crystal & case & method & shortest nonbonded distance from H of the adsorbed species to Co of the substrate surface [angstrom] & largest change in Ru-C bond length on adsorption [angstrom] \\
\hline
RuCpEt(CO)2 adsorbed on Co(0001), with a full layer of H in fcc hollows & coverage 1.19 per nm², intact & r²SCAN+rVV10 & 2.83 & 0.022 \\